Relaxed structures from a DFT study of interstitial Cu at the In core of the 90° Shockley partial in InP (F-43m)

They can include metastable forms and reference structures, such as a clean host or a free molecule. Learned potentials proposed many of the starting structures, and made any amorphous part.

The defect in the dipole's cell (CuIn288P288, charge +1), relaxed in r2SCAN:
577
Lattice="20.4103 -20.5032 0.021 22.9027 20.5032 -0.0398 0 0 16.707" pbc="T T T"
In 23.607 -16.653 0.015
P 11.419 -10.668 0.021
P 21.138 -7.261 0
P 28.305 -7.273 0.002
In 8.95 -6.373 0.012
In 23.548 -6.399 0
In 30.702 -6.433 0.024
P 30.78 -3.867 0.009
P 37.689 -3.927 0
P 8.85 -3.812 0.01
In 3.957 -2.981 0.005
In 1.091 0.43 0.004
In 8.141 0.432 0.018
P 36.877 2.937 -0.008
P 22.079 2.991 -0.011
P 15.048 3.169 -0.005
In 17.427 3.935 0.003
In 24.496 3.866 -0.013
P 24.605 6.421 -0.006
P 31.885 6.36 0.039
P 17.461 6.471 0.008
In 12.668 7.263 -0.014
In 19.853 7.299 -0.003
In 27.025 7.266 0
In 34.308 7.251 -0.008
P 12.651 9.8 -0.007
P 19.85 9.846 0.005
P 27.056 9.828 -0.006
In 15.046 10.634 0.036
In 22.245 10.7 -0.009
In 29.474 10.683 0.007
P 29.44 13.248 -0.016
P 22.184 13.256 -0.015
In 17.391 14.029 -0.003
In 24.588 14.106 -0.022
In 19.635 17.495 -0.032
P 3.516 -0.443 0.072
In 14.499 0.679 0.098
In 31.868 3.781 0.113
P 15.005 13.18 0.09
In 33.182 -3.088 0.289
P 33.928 -0.616 0.901
P 36.001 -0.628 1.742
In 11.903 0.576 1.683
P 12.756 -3.738 1.935
In 12.674 -6.321 2.028
In 15.271 -2.912 2.044
P 30.049 -0.5 2.006
P 15.806 -0.392 2.041
In 25.388 0.444 1.99
In 40.839 0.45 2.039
In 6.755 3.904 2.044
In 9.067 7.282 2.045
In 23.22 17.511 2.048
P 22.832 20.057 2.047
P 17.622 -17.505 2.089
In 20.031 -16.644 2.096
P 19.912 -14.091 2.093
P 27.085 -14.057 2.073
In 15.031 -13.267 2.097
In 22.318 -13.238 2.095
P 15.039 -10.687 2.091
P 22.287 -10.682 2.089
P 29.452 -10.682 2.083
In 31.86 -9.894 2.095
In 10.215 -9.769 2.114
In 17.465 -9.822 2.093
In 24.686 -9.82 2.093
P 31.844 -7.358 2.096
P 17.519 -7.254 2.094
P 24.722 -7.266 2.087
P 10.229 -7.18 2.099
In 19.947 -6.404 2.09
In 27.122 -6.428 2.087
P 27.228 -3.869 2.075
P 5.219 -3.815 2.104
P 20.1 -3.843 2.091
In 36.511 -3.14 2.103
In 22.526 -2.969 2.077
In 29.622 -3.041 2.094
In 7.639 -2.916 2.134
P 22.945 -0.429 2.053
In 4.771 0.434 2.13
In 18.22 0.44 2.07
P 4.395 2.981 2.071
P 18.52 2.989 2.089
P 25.713 2.99 2.062
P 11.425 3.068 2.071
In 35.544 3.721 2.079
In 28.167 3.824 2.072
In 20.916 3.858 2.085
In 13.807 3.954 2.06
P 35.509 6.318 2.068
P 21.013 6.415 2.087
P 28.246 6.391 2.082
P 13.845 6.484 2.094
In 30.679 7.238 2.131
In 16.254 7.272 2.097
In 23.413 7.282 2.085
P 16.248 9.815 2.119
P 23.441 9.842 2.083
P 30.707 9.82 2.095
In 18.64 10.667 2.095
In 25.851 10.699 2.081
P 18.585 13.218 2.095
P 25.812 13.261 2.071
In 20.97 14.088 2.076
In 28.226 14.126 2.075
P 20.834 16.643 2.057
In 34.224 -6.537 2.225
P 7.231 -0.374 2.241
P 33.034 2.883 2.25
P 34.163 -3.999 2.411
In 32.35 0.416 2.652
P 12.373 -0.478 3.932
In 28.828 0.427 4.038
In 37.078 0.428 3.991
In 11.623 -2.947 4.092
P 26.445 -0.445 4.128
P 39.556 -0.437 4.055
In 1.126 0.436 4.149
P 14.936 2.995 4.135
P 36.848 2.971 4.149
In 39.287 3.84 4.13
P 10.259 6.499 4.143
P 24.434 16.649 4.14
In 19.634 17.527 4.133
P 21.228 -17.516 4.181
In 23.627 -16.657 4.186
P 16.278 -14.104 4.179
P 23.508 -14.104 4.182
In 18.697 -13.244 4.18
In 25.902 -13.249 4.181
P 11.423 -10.681 4.193
P 18.678 -10.684 4.176
P 25.856 -10.699 4.179
In 28.253 -9.875 4.178
In 13.837 -9.773 4.171
In 21.092 -9.83 4.178
P 21.142 -7.271 4.173
P 28.25 -7.335 4.178
P 13.864 -7.188 4.15
In 30.66 -6.593 4.191
In 16.311 -6.357 4.171
In 23.547 -6.404 4.173
In 9.024 -6.25 4.192
P 30.64 -4.07 4.167
P 37.7 -3.902 4.204
P 16.428 -3.786 4.17
P 23.687 -3.848 4.165
P 9.051 -3.639 4.196
In 3.932 -2.99 4.182
In 18.901 -2.961 4.169
In 26.093 -2.992 4.162
P 3.531 -0.447 4.171
P 19.327 -0.424 4.194
In 14.759 0.435 4.198
In 21.771 0.438 4.158
P 29.359 2.945 4.182
P 22.094 2.987 4.166
P 7.876 3.113 4.154
In 17.331 3.846 4.168
In 24.512 3.856 4.154
In 10.258 3.967 4.169
P 17.416 6.4 4.184
P 24.621 6.418 4.165
P 31.881 6.351 4.243
In 34.311 7.235 4.163
In 12.658 7.301 4.181
In 19.813 7.256 4.174
In 27.039 7.28 4.166
P 12.644 9.836 4.18
P 19.831 9.81 4.178
P 27.081 9.849 4.165
In 15.054 10.621 4.215
In 22.227 10.68 4.171
In 29.502 10.728 4.174
P 22.174 13.237 4.163
P 29.505 13.311 4.157
In 17.393 14.047 4.189
In 24.575 14.093 4.157
In 31.852 3.772 4.332
P 15.026 13.158 4.267
In 8.351 0.595 4.369
In 32.924 -3.124 4.49
P 32.25 -0.636 5.129
In 10.828 0.589 5.652
P 30.171 -0.634 5.949
P 36.117 -0.502 6.136
In 40.809 0.435 6.144
P 17.528 -7.246 6.247
P 20.104 -3.844 6.247
In 29.581 -3.128 6.24
P 22.938 -0.435 6.246
In 25.351 0.458 6.239
P 11.44 3.027 6.203
In 20.902 3.845 6.249
In 13.825 3.871 6.238
In 28.133 3.853 6.244
P 13.839 6.422 6.247
In 9.065 7.282 6.247
P 25.801 13.242 6.242
In 20.97 14.094 6.248
In 28.214 14.101 6.24
P 20.829 16.653 6.225
In 23.216 17.522 6.225
P 22.839 20.072 6.187
P 17.6 -17.516 6.261
In 20.017 -16.658 6.267
P 19.903 -14.101 6.271
P 27.084 -14.065 6.285
In 15.074 -13.224 6.267
In 22.312 -13.249 6.272
P 15.056 -10.658 6.254
P 22.279 -10.691 6.27
P 29.452 -10.679 6.273
In 31.855 -9.874 6.295
In 10.218 -9.773 6.28
In 17.48 -9.808 6.26
In 24.678 -9.831 6.266
P 24.708 -7.278 6.265
P 31.844 -7.336 6.303
P 10.231 -7.185 6.276
In 27.112 -6.459 6.272
In 19.954 -6.401 6.257
In 12.672 -6.315 6.263
P 27.191 -3.905 6.264
P 5.196 -3.847 6.26
P 12.744 -3.728 6.271
In 22.529 -2.974 6.253
In 36.503 -3.049 6.276
In 7.603 -2.923 6.265
In 15.252 -2.919 6.29
P 6.988 -0.432 6.3
In 4.617 0.427 6.291
In 18.143 0.436 6.299
P 4.379 2.984 6.263
P 18.496 2.981 6.257
P 25.694 3.001 6.253
In 35.637 3.844 6.278
In 6.749 3.891 6.269
P 21.006 6.404 6.259
P 28.236 6.413 6.262
P 35.558 6.404 6.253
In 16.236 7.252 6.275
In 23.41 7.268 6.252
In 30.666 7.264 6.306
P 16.243 9.799 6.3
P 23.436 9.828 6.256
P 30.702 9.838 6.269
In 18.637 10.651 6.267
In 25.846 10.682 6.252
P 18.592 13.201 6.267
In 34.235 -6.528 6.37
P 15.685 -0.383 6.402
P 33.219 2.94 6.431
P 34.187 -3.985 6.487
In 33.839 0.464 6.823
P 10.555 -0.458 8.01
In 29.125 0.434 8.19
In 37.355 0.404 8.169
In 13.846 -9.81 8.349
P 13.9 -7.241 8.322
In 16.337 -6.396 8.346
P 16.485 -3.84 8.338
P 23.693 -3.837 8.345
In 18.932 -2.986 8.345
In 26.101 -2.963 8.342
In 11.263 -2.925 8.257
P 19.37 -0.453 8.338
P 39.74 -0.454 8.278
P 26.638 -0.435 8.254
In 1.09 0.429 8.348
In 21.774 0.443 8.326
P 36.877 2.937 8.346
P 7.937 2.983 8.332
P 22.081 2.99 8.341
P 29.393 2.975 8.311
P 15.016 3.112 8.338
In 10.299 3.889 8.302
In 17.393 3.908 8.35
In 24.497 3.865 8.339
In 39.29 3.854 8.324
P 10.263 6.432 8.321
P 24.604 6.42 8.347
In 34.308 7.249 8.346
In 12.66 7.254 8.334
In 19.84 7.287 8.35
P 12.649 9.793 8.345
P 27.054 9.825 8.347
In 22.239 10.694 8.344
P 29.437 13.243 8.337
P 22.181 13.251 8.338
In 24.584 14.102 8.331
P 24.447 16.658 8.313
In 19.634 17.494 8.321
P 21.215 -17.519 8.359
In 23.61 -16.654 8.365
P 16.281 -14.09 8.361
P 23.513 -14.097 8.363
In 18.7 -13.233 8.36
In 25.896 -13.201 8.357
P 11.418 -10.67 8.374
P 18.674 -10.672 8.355
P 25.875 -10.654 8.358
In 21.09 -9.82 8.356
In 28.283 -9.834 8.367
P 21.136 -7.259 8.352
P 28.305 -7.278 8.364
In 8.947 -6.379 8.366
In 23.546 -6.398 8.353
In 30.7 -6.433 8.38
P 30.779 -3.867 8.364
P 37.689 -3.929 8.353
P 8.845 -3.823 8.362
In 3.954 -2.985 8.356
P 3.512 -0.447 8.401
In 8.176 0.412 8.372
P 17.448 6.449 8.36
P 31.885 6.359 8.392
In 27.024 7.265 8.353
P 19.843 9.836 8.358
In 15.043 10.629 8.388
In 29.472 10.68 8.36
P 15.004 13.176 8.443
In 17.39 14.027 8.35
In 14.573 0.6 8.52
In 31.868 3.78 8.466
In 33.181 -3.088 8.643
P 33.928 -0.617 9.255
In 12.079 0.569 9.75
P 36.001 -0.629 10.095
P 12.759 -3.741 10.265
In 25.393 0.445 10.341
P 17.621 -17.506 10.442
In 20.03 -16.644 10.448
P 19.911 -14.09 10.446
P 27.089 -14.062 10.432
In 22.316 -13.237 10.446
P 15.038 -10.688 10.446
P 22.284 -10.681 10.442
P 29.458 -10.712 10.45
In 31.857 -9.899 10.445
In 17.464 -9.823 10.446
In 24.683 -9.82 10.446
P 31.842 -7.363 10.449
P 17.518 -7.255 10.449
P 24.719 -7.265 10.44
In 19.945 -6.403 10.443
In 27.12 -6.426 10.442
In 12.675 -6.318 10.375
P 27.225 -3.867 10.43
P 20.099 -3.842 10.445
In 22.525 -2.967 10.431
In 29.62 -3.04 10.448
In 15.282 -2.925 10.404
P 30.047 -0.499 10.359
P 22.952 -0.428 10.406
In 40.838 0.449 10.391
P 4.391 2.978 10.43
P 11.453 3 10.375
P 18.521 2.985 10.433
P 25.715 2.991 10.415
In 35.543 3.721 10.433
In 28.168 3.824 10.425
In 6.751 3.9 10.385
In 13.804 3.945 10.404
In 20.913 3.858 10.434
P 35.509 6.318 10.422
P 21.012 6.413 10.439
P 28.247 6.391 10.435
P 13.847 6.475 10.438
In 9.085 7.243 10.421
In 16.253 7.268 10.449
In 23.412 7.281 10.437
P 23.438 9.84 10.435
P 30.707 9.819 10.448
In 18.638 10.665 10.448
In 25.848 10.695 10.434
P 18.583 13.216 10.448
P 25.807 13.256 10.424
In 20.969 14.086 10.429
In 28.222 14.118 10.428
P 20.832 16.642 10.41
In 23.218 17.51 10.401
P 22.832 20.056 10.395
In 15.031 -13.268 10.451
In 10.215 -9.769 10.467
P 10.23 -7.182 10.452
P 5.211 -3.824 10.457
In 36.51 -3.142 10.455
In 7.635 -2.941 10.487
P 15.906 -0.434 10.457
In 4.737 0.429 10.465
In 18.284 0.429 10.451
In 30.679 7.238 10.485
P 16.247 9.811 10.471
In 34.223 -6.54 10.577
P 7.185 -0.402 10.559
P 33.034 2.883 10.604
P 34.162 -4.002 10.764
In 32.349 0.416 11.004
P 12.357 -0.471 12.124
In 37.079 0.427 12.345
In 11.649 -2.929 12.424
P 39.558 -0.437 12.409
In 28.829 0.428 12.392
P 21.223 -17.517 12.534
In 23.619 -16.655 12.539
P 16.276 -14.104 12.533
P 23.504 -14.103 12.536
In 18.696 -13.244 12.533
In 25.897 -13.248 12.532
P 11.422 -10.68 12.547
P 18.676 -10.684 12.53
P 25.854 -10.698 12.532
In 28.254 -9.881 12.53
In 13.836 -9.771 12.525
In 21.09 -9.829 12.531
P 21.139 -7.271 12.527
P 28.25 -7.339 12.531
P 13.863 -7.186 12.501
In 30.659 -6.595 12.543
In 16.313 -6.364 12.531
In 23.544 -6.402 12.526
In 9.027 -6.249 12.543
P 30.639 -4.072 12.52
P 16.432 -3.798 12.535
P 23.686 -3.846 12.519
P 9.062 -3.637 12.544
In 3.929 -2.994 12.536
In 18.903 -2.963 12.527
In 26.091 -2.988 12.515
P 3.52 -0.451 12.522
P 26.444 -0.441 12.483
In 1.116 0.435 12.501
In 14.728 0.421 12.536
In 21.802 0.44 12.524
P 29.36 2.946 12.537
P 14.944 2.989 12.477
P 22.097 2.99 12.517
P 36.848 2.971 12.502
P 7.874 3.126 12.517
In 10.305 3.846 12.49
In 17.338 3.841 12.513
In 39.286 3.84 12.483
In 24.514 3.858 12.507
P 10.284 6.403 12.513
P 17.419 6.398 12.534
P 24.622 6.42 12.518
In 34.311 7.235 12.517
In 12.659 7.291 12.522
In 19.815 7.256 12.526
In 27.04 7.281 12.519
P 12.639 9.826 12.53
P 19.832 9.81 12.531
P 27.082 9.85 12.517
In 22.227 10.679 12.524
In 29.503 10.729 12.527
P 22.173 13.236 12.517
P 29.506 13.312 12.51
In 17.391 14.045 12.542
In 24.574 14.092 12.51
P 24.431 16.647 12.494
In 19.633 17.527 12.486
P 37.699 -3.903 12.557
P 19.371 -0.432 12.575
P 31.881 6.351 12.597
In 15.05 10.615 12.566
P 15.024 13.154 12.619
In 8.15 0.604 12.698
In 31.852 3.772 12.686
In 32.924 -3.126 12.843
P 32.25 -0.636 13.481
In 10.688 0.474 13.742
P 30.172 -0.634 14.303
P 36.118 -0.502 14.49
In 40.81 0.434 14.499
P 22.841 20.074 14.547
P 17.598 -17.517 14.615
In 20.014 -16.658 14.621
P 19.901 -14.101 14.624
P 27.082 -14.056 14.636
In 15.073 -13.223 14.622
In 22.308 -13.248 14.625
P 15.055 -10.656 14.608
P 22.277 -10.69 14.622
P 29.456 -10.696 14.619
In 31.855 -9.878 14.646
In 10.219 -9.77 14.633
In 17.48 -9.811 14.617
In 24.675 -9.829 14.616
P 24.707 -7.276 14.617
P 10.232 -7.18 14.629
P 17.529 -7.25 14.607
In 27.11 -6.455 14.62
In 19.954 -6.402 14.613
In 12.674 -6.308 14.613
P 27.19 -3.901 14.615
P 5.195 -3.848 14.614
P 20.106 -3.846 14.604
P 12.746 -3.718 14.619
In 29.582 -3.128 14.593
In 22.53 -2.975 14.61
In 36.503 -3.049 14.629
In 7.609 -2.942 14.61
In 15.254 -2.908 14.645
P 22.95 -0.436 14.616
In 18.141 0.442 14.645
In 25.359 0.46 14.6
P 4.375 2.986 14.615
P 11.545 2.965 14.614
P 18.499 2.987 14.61
P 25.695 3.003 14.607
In 20.906 3.847 14.6
In 35.637 3.845 14.632
In 6.738 3.906 14.633
In 13.898 3.93 14.58
In 28.133 3.855 14.598
P 21.009 6.406 14.612
P 28.236 6.415 14.616
P 35.558 6.405 14.607
P 13.856 6.465 14.599
In 9.075 7.261 14.586
In 16.259 7.272 14.625
In 23.413 7.27 14.605
P 23.437 9.829 14.609
P 30.703 9.84 14.623
In 18.644 10.66 14.619
In 25.848 10.682 14.605
P 18.594 13.208 14.62
P 25.801 13.242 14.596
In 20.973 14.098 14.602
In 28.214 14.1 14.592
P 20.83 16.656 14.578
In 23.217 17.524 14.58
P 31.843 -7.34 14.655
In 34.234 -6.53 14.723
P 6.944 -0.452 14.678
P 15.68 -0.369 14.743
In 4.577 0.428 14.652
In 30.667 7.266 14.66
P 16.25 9.814 14.653
P 34.187 -3.986 14.84
P 33.219 2.94 14.785
In 33.84 0.464 15.176
Cu 12.054 1.105 15.859
P 10.522 -0.487 16.401
In 29.129 0.434 16.545
In 37.355 0.405 16.522
In 11.283 -2.951 16.627
P 39.74 -0.453 16.633
P 26.642 -0.435 16.613
P 21.214 -17.519 16.712
P 16.28 -14.09 16.715
P 23.51 -14.095 16.714
In 18.7 -13.235 16.715
In 25.891 -13.196 16.71
P 18.675 -10.674 16.71
P 25.873 -10.65 16.707
In 13.845 -9.804 16.704
In 21.09 -9.822 16.71
In 28.281 -9.827 16.703
P 13.897 -7.233 16.677
In 16.336 -6.392 16.701
P 16.482 -3.834 16.694
P 23.695 -3.839 16.7
In 18.932 -2.984 16.698
In 26.103 -2.963 16.696
P 19.355 -0.449 16.693
In 21.764 0.444 16.684
P 7.944 2.997 16.68
P 29.394 2.975 16.665
In 10.306 3.9 16.659
In 39.29 3.854 16.678
P 10.27 6.44 16.672
P 24.45 16.662 16.667
